First-principles data

crystal	space group	system	theory	remark	solution energy of Sn relative to bulk Sn [eV]
NbSi2	P6222	interstitial Sn	PBEsol on r²SCAN geometries	not checked against measurements; it pushes an atom of Si off its site	4.50